DFT results

[HSE06 with spin–orbit coupling] Al0.125Ga0.875As0.375Sb0.625/Al0.125Ga0.875As0.5625Sb0.4375 on InP(001): CBO (Al0.125Ga0.875As0.5625Sb0.4375 − Al0.125Ga0.875As0.375Sb0.625) = -0.147 eV, VBO (Al0.125Ga0.875As0.375Sb0.625 − Al0.125Ga0.875As0.5625Sb0.4375) = 0.162 eV, calculated E_g(Al0.125Ga0.875As0.375Sb0.625) = 0.828 eV, calculated E_g(Al0.125Ga0.875As0.5625Sb0.4375) = 0.843 eV
[r²SCAN+rVV10] tetragonal AlInAs2(100) [zincblende (110)] with a cubic YPd3(110) overlayer (remark: this method failed a lab check: work of separation): work of separation (WoS) = 2.37 J/m^2
[r²SCAN+rVV10 with HSE06 band edges] tetragonal AlInAs2(112) [zincblende (110)]/orthorhombic LaScO3(001) junction: VBO (AlInAs2 − LaScO3) = 3.01 eV, CBO (AlInAs2 − LaScO3) = -1.44 eV
[r²SCAN+rVV10 with HSE06 band edges] cubic InSb(111)A/palmierite-type Ba3P2O8(0001) junction: VBO (InSb − Ba3P2O8) = 3.15 eV, CBO (InSb − Ba3P2O8) = -3.82 eV
[r²SCAN+rVV10 with HSE06 band edges] Cu(111)/SrHfO3(001) interface: n-type barrier height = 2.25 eV
[r²SCAN+rVV10] tetragonal SrGa4(101) with a cubic LuPd(110) overlayer: work of separation (WoS) = 2.19 J/m^2, shortest film–substrate distance = 2.47 Å, contact potential difference Φ(LuPd) − Φ(SrGa4) = -0.95 eV
[r²SCAN+rVV10 with HSE06 band edges] tetragonal AgLaOS(001)/tetragonal InGaSb2(001) [zincblende (100)] junction: VBO (AgLaOS − InGaSb2) = -1.06 eV, CBO (AgLaOS − InGaSb2) = 1.22 eV
[r²SCAN+rVV10 with HSE06 band edges] tetragonal Hf2Si(001) on tetragonal HgCdTe2(001) [zincblende (100)] (remark: this method failed a lab check: a barrier's change between two metals on one substrate): n-type barrier height = -0.50 eV, p-type barrier height = 0.94 eV
[r²SCAN+rVV10] cubic ZnSe(111)A with a face-centered cubic Rh(111) overlayer (remark: this method failed a lab check: work of separation): work of separation (WoS) = 1.77 J/m^2
[r²SCAN+rVV10] cubic InSb(110) with a trigonal Si3N4(10-10) overlayer: work of separation (WoS) = 0.95 J/m^2, shortest film–substrate distance = 2.12 Å, interface dipole potential step ΔV = 0.38 eV
[r²SCAN+rVV10 with HSE06 band edges] Fd-3m ZrW2(111) on C2/c Nb2O5(100) (remark: this method failed a lab check: a barrier's change between two metals on one substrate): n-type barrier height = 0.30 eV, p-type barrier height = 3.81 eV
[r²SCAN+rVV10] 2D heterostructure WSeS/GaSe: E_b = 14.70 meV/Å^2, interlayer distance = 3.491 Å, potential step due to the interface dipole = 0.05 eV
[r²SCAN] crystalline VWN2 on amorphous Al2O3 with 2 O/nm² between them (remark: a learned potential made the glass; this method failed its lab check): effective work function of the metal on the dielectric = 4.347 eV
[r²SCAN+rVV10 with HSE06 band edges] cubic Ir(100) on orthorhombic SrHfO3(101) (remark: this method failed a lab check: a barrier's change between two metals on one substrate): n-type barrier height = 3.01 eV, p-type barrier height = 2.73 eV
[r²SCAN] a-SiO2/largely crystalline HfO2 with a layer of (Ce,Ga)O_x, Ce:Ga = 50:50 (remark: a learned potential made the glass): change in threshold voltage = -0.253 V, extra thickness = 2.535 Å, relative energy per cation (crystalline oxide = 0) = 0.415 eV
[r²SCAN+rVV10] R-3m HgIn(11-20) on Aea2 Si2CN4(100): shortest film–substrate distance = 2.18 Å, interface dipole potential step ΔV = -1.26 eV
[r²SCAN with HSE06 band edges] Cr/AlAs(001) metal-semiconductor junction (remark: this method failed a lab check: a barrier's change between two contacts on one III–V crystal; this method failed a lab check: a barrier's change between two nitrides or other such compounds on Si or Ge): n-type barrier height = 0.80 eV, p-type barrier height = 1.19 eV
[r²SCAN+rVV10] zircon-type YVO4(100) with a cubic Fe(110) overlayer (remark: this method failed a lab check: work of separation): work of separation (WoS) = 1.27 J/m^2
[r²SCAN+rVV10] C49 ZrSi2(001) with a hexagonal BaAg5(10-10) overlayer: work of separation (WoS) = 1.80 J/m^2, shortest film–substrate distance = 2.43 Å, contact potential difference Φ(BaAg5) − Φ(ZrSi2) = -0.22 eV
[r²SCAN+rVV10 with HSE06 band edges] Au(001) on HfO2(001) (baddeleyite structure): n-type barrier height = 2.18 eV [lab value: Au on HfO2: Schottky barrier for electrons 3.7 eV (ALD film on (100) Si, internal photoemission)]
[r²SCAN+rVV10 with HSE06 band edges] tetragonal TiAl3(001) on tetragonal AlGaAs2(100) [zincblende (110)] (remark: this method failed a lab check: a barrier's change between two metals on one substrate): n-type barrier height = 0.89 eV, p-type barrier height = 0.86 eV
[r²SCAN+rVV10] Cu3Au(111)/β-silicon nitride-structured Si3N4(10−10) interface: interfacial distance = 1.95 Å
[r²SCAN with HSE06 band edges] Zr3Cu4Si2/ZnO(0001) metal-semiconductor junction (remark: this method failed its lab check): n-type barrier height = -0.83 eV, p-type barrier height = 3.33 eV
[r²SCAN+rVV10] rhombohedral CaCN2(01-12) with a ζ-Fe2N-type W2C(010) overlayer: shortest film–substrate distance = 2.12 Å, interface dipole potential step ΔV = 1.69 eV
[r²SCAN+rVV10] tetragonal InGaP2(112) [zincblende (110)] with a hexagonal Zr5Si3(10-10) overlayer: shortest film–substrate distance = 2.60 Å, interface dipole potential step ΔV = -1.05 eV
[r²SCAN] CdLu on amorphous ZrO2 (remark: a learned potential made the glass): vacuum work function of the electrode cleaved from the insulator = 3.247 eV, unrelaxed work of separation = 3.501 J/m^2
[r²SCAN+rVV10] double perovskite Ca3WO6(010) with a face-centered cubic Pt(110) overlayer (remark: this method failed a lab check: work of separation): work of separation (WoS) = 1.73 J/m^2
[r²SCAN+rVV10] Pd(001)/baddeleyite-structured ZrO2(−111) interface (remark: this method failed a lab check: a work of adhesion's change between two substrates): interfacial cleavage energy = 1.34 J/m^2, min(W_sep, 2γ_metal) = 1.34 J/m^2, contact angle θ = 111 degrees
[HSE06 with spin–orbit coupling] Ge/Al0.1875Ga0.8125As0.875P0.125 on Ge(110) (remark: this method failed a lab check: barrier for electrons): CBO (Al0.1875Ga0.8125As0.875P0.125 − Ge) = 0.160 eV
[r²SCAN+rVV10] monoclinic Al2O3(100) with an orthorhombic YGe(111) overlayer (remark: this method failed a lab check: work of separation): work of separation (WoS) = 0.57 J/m^2
[r²SCAN+rVV10] P-6m2 InSe(0001) on C2/m As2Te3(100): work of separation (WoS) = 0.18 J/m^2, shortest film–substrate distance = 3.55 Å, interface dipole potential step ΔV = 0.05 eV
[r²SCAN+rVV10] tetragonal TiAlN2(001) [rock salt (100)] with a cubic ScPt3(100) overlayer: work of separation (WoS) = 3.76 J/m^2, shortest film–substrate distance = 2.43 Å, contact potential difference Φ(ScPt3) − Φ(TiAlN2) = 2.69 eV